According to the RPA on a reaction (on r²SCAN's orbitals), the Sc-Ni-Ag compound Sc<sub>4</sub>NiAg<sub>3</sub> (P4/mmm) has a RPA-calculated energy liberated on incorporation of H<sub>2</sub> of 1.99 eV per molecule.
According to the RPA on a reaction (on r²SCAN's orbitals), the Zr-Ni compound Zr<sub>7</sub>Ni<sub>3</sub> (P6<sub>3</sub>mc) has a RPA-calculated energy liberated on incorporation of H<sub>2</sub> of 1.86 eV per molecule.
At the the RPA on a reaction (on r²SCAN's orbitals) level, the Zr-Co-Al compound Zr<sub>6</sub>CoAl<sub>2</sub> (P-62m) (reaction: uptake_H2) shows a RPA-calculated energy liberated on incorporation of H<sub>2</sub> of 1.61 eV per molecule.
At the the RPA on a reaction (on r²SCAN's orbitals) level, the Ti-Mo-Cu compound Ti<sub>2</sub>MoCu (P4/mmm) shows a RPA-calculated energy liberated on incorporation of H<sub>2</sub> of 1.44 eV per molecule.